Calculated properties

| compound | space group | case | theory | bulk modulus K [GPa] |
|---|---|---|---|---|
| ordered Ge0.125Si0.875 | #115 | - | r2SCAN meta-GGA | 95 |
| SnAl3Ni4 | #229 | - | r2SCAN meta-GGA | 171 |
| AlSc6N7 | #166 | - | PET-OMAD-S+D3(BJ) (machine-learned potential) | 223 |
| CrTaC2 | P4/mmm | on the lattice of VTaC2 | DFT (PBE) | 274 |